With r2SCAN ΔSCF on r2SCAN+rVV10 geometries, we obtain for a surface O atom (bonded to Si, and to Hf of the adsorbate; 0.3 Å below the adsorbate-free surface's top heavy atom) beside the adsorbed product of the step O-Hf(C5H5)(NMe2)2* + NH3 → O-Hf(NH2)(NMe2)2* + CpH (earlier: HfCp(NMe2)3 binds at O-H and loses NMe2 as HNMe2) on SiO2(101) (α-cristobalite, single SiOH: 4.9 nm⁻²) (adsorbed at a surface density of 0.61 × 10¹⁴ per cm²) (remark: its lab check passed, but had no case like this; the product may have lower forms) a core-level O 1s binding energy (from the vacuum level of the adsorbate-free surface, calibrated to one measured line) of 536.44 eV, a core-level O 1s binding-energy shift (relative to the substrate's own line) of -1.53 eV, an initial-state part of the O 1s shift (relative to the substrate's own line) of -0.92 eV and a final-state (screening) part of the O 1s shift (relative to the substrate's own line) of -0.61 eV.
With r²SCAN, we obtain for an O atom (bonded to 4 Zn; 3.42 Å from the defect) at an O vacancy (charge 0; the missing O was bonded to 1 In, 1 Ga and 2 Zn; nearest metals Ga at 1.5 Å, Zn at 1.8 Å, In at 2.3 Å, Zn at 2.6 Å and Ga at 3.4 Å) in melt-quenched amorphous InGaZnO4 (quench rate 270 K/ps) (remark: such values missed their lab check; a learned potential made the glass; the structure isn't a minimum in HSE06; includes a lasting rearrangement of the glass) a quadrupole coupling C_Q of ¹⁷O of -1.93 MHz and a field-gradient asymmetry η of 0.60.